Cd₂(NH₃)F₄ (R3̄m) | HSE06 | theoretical VBM–CBM gap: 4.54 eV
Hf₄NbC₄N (I4/m) | r²SCAN | crystallographic density D_x: 11.97 g/cm³ | formation energy ΔE_cp relative to the most competing phases: 41 meV atom⁻¹ | cohesive energy: 7.88 eV per atom | N(E_F): 0.25 per eV per atom
GaTaF₆ (R3̄) | HSE06 | theoretical VBM–CBM gap: 5.76 eV
La2MgZrO6 (P21/c) | G0W0 with spin-orbit coupling | theoretical VBM–CBM gap: 7.14 eV
(0001) Ca₅Bi₂Mg₂TeI₆ surface (P3m1) | r²SCAN | surface energy: 0.02 J/m^2
NiPtSn (P63/mmc), (0001) surface | RPBE | DFT (RPBE) adsorption energy for S*: -0.20 eV
Pt₄Cu₃Au₁₂ (R3) | r²SCAN | incompressibility: 174 GPa
(100) Pd₅Cu₂Si surface (Pbam) | r²SCAN | work function φ: 4.58 eV
BaSr2Sc6Zr6Sb6S3 (Immm) | PBEsol | theoretical VBM–CBM gap: 0.00 eV
Sr₄Mg₂WTeO₁₂ (P1̄) | r²SCAN+rVV10 | magnetization M: 0.00 μB per atom
ZnAl2SnP4 (I-4), interstitial H | SCAN (remark: in a cell of 16 atoms) | effective volume of one added hydrogen atom: 13.5 Å³
Ni₂MnIn (Fm3̄m) | r²SCAN | crystallographic density D_x: 8.71 g/cm³ | formation energy ΔE_cp relative to the most competing phases: 49 meV atom⁻¹ | cohesive energy: 3.94 eV per atom | N(E_F): 0.83 per eV per atom
Ir₄Si₃As₂Te₃ (Pc) | r²SCAN | electronic dielectric permittivity ε_el (r2SCAN meta-GGA): 17.16
AgCuAl₂S₄ (I4̄) | r²SCAN | crystallographic density D_x: 3.72 g/cm³ | formation energy ΔE_cp relative to the most competing phases: 15 meV atom⁻¹ | cohesive energy: 4.15 eV per atom
Y₄Ru₃Pt₉ (Pm3̄m) | r²SCAN (remark: the magnetic order is undecided) | magnetization M: 0.00 μB per atom
VTeO4Cl (P21) | r²SCAN+D4 | mean atomic volume: 15.9 Å³ per atom
Li₂PdS (F4̄3m) | r²SCAN | crystallographic density D_x: 4.78 g/cm³ | formation energy ΔE_cp relative to the most competing phases: 395 meV atom⁻¹ | cohesive energy: 3.28 eV per atom
hexagonal Dy₂O₃ | HSE06 (remark: 4f levels left out) | theoretical minimum direct energy gap: 5.95 eV [experiment: Dy2O3 (Ia-3): band gap 5.0 eV]
Ni2BiTe (P-6m2) | r²SCAN | crystallographic density D_x: 10.07 g/cm³ | formation energy ΔE_cp relative to the most competing phases: 34 meV atom⁻¹ | cohesive energy: 3.55 eV per atom | N(E_F): 0.63 per eV per atom
K₄TlVMo₂O₁₂ (P1̄) | r²SCAN | mean atomic volume: 17.7 Å³ per atom
PdAuSe4 (P2/m) | r²SCAN+rVV10 | mean atomic volume: 21.9 Å³ per atom
UCN (C2/m) | r²SCAN | formation energy from the elements: -0.93 eV per atom
K2LiCrF6 (Fm-3m) | r²SCAN+U | mean atomic volume: 12.5 Å³ per atom
BeSiP2 (I-42d), (110) surface, slab: large | the study of adsorption in HSE06 (starting from r²SCAN's structures) | E_ad of H using HSE06: -0.33 eV